First-principles data

Formula & Space group & System & Functional & Remark & Result \\
\hline
LiGeTe2 & P-1 & neutral Ge vacancy, Ge-rich & r2SCAN+rVV10 & - & formation energy E_f 1.1 eV \\
Ag2SnSe2S & Cmc21, no. 36 & - & HSE06 & - & theoretical direct gap Eg^dir 0.88 eV \\
Cu3SbSe4 & I-42m, no. 121 & point defect V_Cu[0], μ_Cu at the Cu-rich limit & r2SCAN & - & formation energy E_f 0.5 eV \\
lithium nickel oxide Li13Ni9O22 & P-1, no. 2 & - & r2SCAN & - & volume 8 Å³/atom \\
(10-11) GaSiO3 surface & P-31m, no. 162 & - & r2SCAN & with the H2O split & E_ads (H2O, metal/metalloid ion site) -1.36 eV; adsorption energy difference (H2O minus NH3) at a metal or metalloid cation site 0.24 eV \\
hafnium aluminum carbide Hf4AlC2 & Cmcm, no. 63 & (023) face & PBEsol & - & specific surface energy 2.2 J/m2 \\
ZrCo4Al & F-43m & no spin & r2SCAN & - & shear elastic modulus 87.4 GPa; Young modulus 231 GPa \\
intermetallic PdAu2 & C2/m, no. 12 & - & r2SCAN+rVV10 & - & theoretical electronic band gap 0.0 eV \\
intermetallic ScTa2Al4 & I4/mmm, no. 139 & - & r2SCAN & - & formation energy per atom -0.4 eV/atom \\
La3BiO6 & R-3 & interstitial Cl & the study of a defect (r2SCAN, against HSE06's band edges) & - & defect formation energy at mid-gap under the most favorable growth conditions 0.83 eV; midgap interstitial formation energy E_form relative to the elemental phase -1.05 eV \\
(10-14) Sn4GeTe4Se surface & R3m, no. 160 & - & r2SCAN+rVV10 & a learned potential puts a cut that couldn't be used 0.05 J/m² lower & electron affinity at the semilocal level 3.93 eV; depth of the valence band maximum below the vacuum level in semilocal DFT 4.12 eV \\
hafnium silicide Hf3Si & P42/n, no. 86 & (001) face & r2SCAN+rVV10 & - & specific surface energy 2.3 J/m2 \\